DFT results

With r²SCAN+rVV10, we obtain for the reaction MoO2Cl2 → MoO2Cl* + Cl* at a full inhibitor layer of 3-hexyne (bound by hexyne + H* → C6H11*; 2.5 per nm²) on amorphous HfO2 surface with an OH density of 6.7 nm⁻² (1.19 nm² of surface per supercell) (remark: not checked against measurements; from a constrained structure, not a true saddle; one patch of a glass that a learned potential made; the true top may be higher) a transition-state energy referenced to the reactants at infinite separation of -0.53 eV and an inhibitor-induced shift in transition-state energy (inhibited minus uninhibited surface, each at its best site) of 1.21 eV.